First-principles data

With DFT-r2SCAN, we obtain for an O atom (bonded to 2 In, 1 Ga and 1 Zn; to 2 In and 1 Ga without the defect; 2.85 Å from the defect) at interstitial H (charge -1; as a hydroxyl; nearest metals In at 2.4 Å, Zn at 2.5 Å, Ga at 2.6 Å, Zn at 2.9 Å and In at 3.0 Å) in InGaZnO₄ with an amorphous structure (remark: not checked against measurements; a learned potential made the glass; the structure isn't a minimum in HSE06; it may ionize in a larger cell; metals trap two of the electrons, and in HSE06 such forms are almost never as stable as charge +1; without the cell's charged background, about 0.2 eV higher per unit of positive charge; with the core hole its sign may differ) an initial-state O 1s binding-energy shift (relative to its element's mean in the defect-free film) of -0.62 eV and an initial-state O 1s binding-energy shift (relative to the same atom without the defect) of -0.27 eV.

Calculations on an O atom (bonded to 1 In and 3 Zn; 3.78 Å from the defect) at an O vacancy (charge +2; the missing O was bonded to 2 In and 2 Zn; nearest metals Zn at 2.3 Å, In at 2.4 Å, Zn at 2.5 Å, In at 2.6 Å and Zn at 3.0 Å) in amorphous In-Ga-Zn oxide (In:Ga:Zn = 5:1:6) with DFT-r2SCAN (remark: not checked against measurements; a learned potential made the glass; without the cell's charged background, about 0.2 eV higher per unit of positive charge; with the core hole its sign may differ) yield an initial-state O 1s binding-energy shift (relative to its element's mean in the defect-free film) of 0.07 eV and an initial-state O 1s binding-energy shift (relative to the same atom without the defect) of 0.08 eV.

Calculations on an O atom (bonded to 2 In and 1 Ga; 2.65 Å from the defect) at an O vacancy holding two H (charge 0; as two H on metals; the missing O was bonded to 2 In and 2 Ga; nearest metals Ga at 2.1 Å, In at 2.1 Å, Ga at 2.2 Å, In at 2.5 Å and Ga at 3.3 Å) in non-crystalline In-Ga oxide of metal composition In:Ga = 3:1 with DFT-r2SCAN (remark: not checked against measurements; a learned potential made the glass; with the core hole its sign may differ) yield an initial-state O 1s binding-energy shift (relative to its element's mean in the defect-free film) of -0.06 eV and an initial-state O 1s binding-energy shift (relative to the same atom without the defect) of 0.11 eV.

With DFT-r2SCAN, we obtain for an O atom (bonded to 2 In and 1 Ga; 3.37 Å from the defect) at interstitial H (charge +1; as a hydroxyl; nearest metals In at 2.4 Å, In at 2.6 Å, Ga at 2.7 Å, In at 3.1 Å and In at 3.3 Å) in amorphous In-Ga-Zn oxide (In:Ga:Zn = 2:2:1) (remark: not checked against measurements; a learned potential made the glass; includes a lasting rearrangement of the glass; without the cell's charged background, about 0.2 eV higher per unit of positive charge; with the core hole its sign may differ) an initial-state O 1s binding-energy shift (relative to its element's mean in the defect-free film) of 0.10 eV and an initial-state O 1s binding-energy shift (relative to the same atom without the defect) of 0.10 eV.